Computed values

Sc4SiSb2 [I4/mcm] by PBE → density 4.67 g/cm³, cohesive energy 4.57 eV/atom, states at Fermi level 1.19 per eV per atom